DFT results

Q: What does DFT-PBEsol give for a Re-on-Nb substitution in tetragonal NbRh [P4/mmm] (on 1 of 16 sublattice sites) (remark: doubtful)?
A: The energy of substitution is 0.08 eV.

Task: estimate the DFT-PBEsol result for a Zn-on-Sb substitution in rhombohedral Rb₃SbF₆ [R3] (on 1 of 4 sublattice sites).
Answer: average nearest-neighbor distance at the 6-coordinate dopant site 2.047 Å and lattice volume change on a per-atom basis -4.207 %

Q: What does EAM (force field) give for orthorhombic ZrTi₄Pt [Cmmm] (remark: doubtful: it relaxed to a cell whose proportions differ from the given one's by over 8%)?
A: The transverse acoustic velocity vT in polycrystalline form is 2.081 km s⁻¹ and the Debye temperature derived from elastic moduli is 265.8 K.

Q: What does HISS give for a (100)-oriented film of PtZn₃ (thickness ~8 Å, Ni replacing the outermost Pt atoms)?
A: The calculated band gap Eg is 0.00 eV.

Q: What does DFT-r2SCAN give for tetragonal Cs₂KMoBr₄Cl₂ [I4/mmm]?
A: The highest spin magnetic moment among all atomic sites is 2.509 μ_B.

Q: What does DFT-PBEsol give for Pt2CuZn [I4/mmm]?
A: The electronic density of states near the Fermi level (within about 0.2 eV) is 0.366 states/eV per atom, the ⟨vF⟩ is 7.708 10⁵ m/s, the shear modulus (VRH average) is 68.58 GPa, the E_VRH is 185.9 GPa, the stiffness matrix element C11 is 294.7 GPa and the stiffness matrix element C12 is 175.5 GPa.

Q: What does DFT-PBEsol give for a (001) slab of monoclinic Li₃Ba₂TaN₄ [C2/c] (14.4 Å slab)?
A: The conduction band minimum below the vacuum level is 1.36 eV.

Q: What does r2SCAN+D3(BJ) give for a Se-on-S substitution in CdI2-type silicon(IV) sulfide [P3̄m1] (on 1 of 36 sublattice sites)?
A: The energy of substitution is 0.60 eV.